DFT results

* MgZrO3 (space group R-3): hybrid DFT (HSE06) cell volume per atom 11.6 A^3/atom
* Co2 Ge2 La1 (space group I4/mmm): DFT (PBEsol) cell volume per atom 16.5 A^3/atom
* Br1 Cl2 Cu1 I1 Rb2 (space group Amm2): PET-OMat-S (machine-learned potential) (remark: not the ground state) frequency of the lowest Γ-point optical mode (negative values denote imaginary frequencies) 33.32 cm⁻¹
* Bi3 In4 Sb1 Sn4 (space group P-43m), at 0.5 GPa: hybrid DFT (HSE06) (remark: doubtful) electronic density of states near the Fermi level (within about 0.4 eV) 0.230 states/eV per atom
* Nb1 S7 Se1 W3 (space group P3m1), at 4 GPa: LDA+SOC calculated band gap E_g 0.00 eV
* Ca4Sb2S (space group I4/mmm): DFT (PBEsol) cell volume per atom 30.1 A^3/atom
* In4 N1 Sb3 (space group I222), at 2 GPa: DFT (PBEsol) (remark: doubtful: the k-mesh, or the interpolation on it, may be too coarse) electronic density of states near the Fermi level (within about 0.2 eV) 0.475 states/eV per atom
* ordered Sn0.4Si0.2Ge0.4 (space group R3m), biaxially strained by +1.2% in the (0001) plane: TM electronic density of states near the Fermi level (within about 0.2 eV) 0.087 states/eV per atom
* Cs2NaScCl6 double perovskite (space group Fm-3m): rSCAN cell volume per atom 28.7 A^3/atom
* Au3 Cd1 (space group I4/mmm), +2% [110] uniaxial strain: PET-OMat-S (machine-learned potential) E(ε) − E(0) 0.893 meV per atom, stress along the uniaxial loading direction (positive for tension) 0.669 GPa
* Ca1 La2 O4 (space group Fd-3m), constrained to the CaY2O4 lattice: DFT (r2SCAN) polycrystalline Poisson's ratio ν (Hill average) 0.478, v_L (polycrystal) 5.836 km/s, polycrystalline shear wave velocity 1.206 km/s, θ_D^el 163.5 K
* C2 Hf3 S2 Zr1 (space group P3m1): DFT (r2SCAN) electronic density of states near the Fermi level (within about 0.4 eV) 0.201 states/eV per atom
* Ni1 Ta1 Te5 (space group Cmcm): hybrid DFT (HSE06) (remark: doubtful: it includes the strain energy of another functional's geometry) formation energy per atom -0.37 eV/atom
* Co5 Mn2 Pd1 (space group R3m): DFT (r2SCAN) cell volume per atom 12.3 A^3/atom
* Hf4 Pd1 Pt1 (space group P4/mmm), biaxially strained by +0.75% in the (001) plane: DFT (r2SCAN) electronic density of states near the Fermi level (within about 0.2 eV) 0.520 states/eV per atom, E(ε) − E(0) 1.272 meV per atom, mean in-plane stress (negative in compression) 1.429 GPa
* Mn16AlGe12 (space group Cm): DFT (PBE) cell volume per atom 13.8 A^3/atom
* Al3 Co4 V1 (space group P4/mmm): HISS (remark: doubtful: the cell isn't fully relaxed) calculated band gap E_g 0.00 eV
* IrSnTe (space group P21/c): DFT (r2SCAN) theoretical density 10.64 g/cc, average nearest-neighbor distance 2.635 Å, unit-cell edge length a 6.694 Å, b-axis lattice constant 6.636 Å, c-axis lattice parameter 6.824 Å, conventional unit cell angle β 115.5 degrees
* Ir1 Ni3 Ti4 (space group R-3m), biaxially strained by -0.8% in the (0001) plane: PET-OMat-S (machine-learned potential) cell volume per atom 13.9 A^3/atom
* Mn3Ga (space group Pmm2): MACE-MPA-0 (machine-learned potential) cell volume per atom 12.3 A^3/atom
* Ca1 Cu2 Ge2 Sc1 (space group P-3m1): MACE-MPA-0 (machine-learned potential) formation energy per atom -0.57 eV/atom
* In1 Pd1 Sn1 (space group P4mm), at 4 GPa: DFT (r2SCAN) cell volume per atom 20.1 A^3/atom
* Cs2LiRhF6 (space group P-3m1), -1% uniaxial strain along [11-20]: DFT (PBEsol) average Poisson strain 0.263 %
* Ag1 Cu1 Ge1 Hg1 Te4 (space group C2), C2 ordering: hybrid DFT (HSE06) (remark: doubtful: it includes the strain energy of another functional's geometry) energy relative to the I-4 ordering 93.70 meV per atom